Calculations on tetragonal Si$_{3}$Ge (112) [diamond structure (110)] deposited on tetragonal CuGaS$_{2}$ (110) with r²SCAN+rVV10 with dielectric-dependent hybrid r²SCAN band edges (remark: not checked against measurements) yield a conduction-band offset (Si$_{3}$Ge minus CuGaS$_{2}$) of -0.41 eV.